{"formula": "Pd3Sc2S6", "sg": "Im-3m, no. 229", "xc": "rev-vdW-DF2", "theoretical density [g cm⁻³]": 3.91, "energy relative to the most stable decomposition products [meV atom⁻¹]": 78}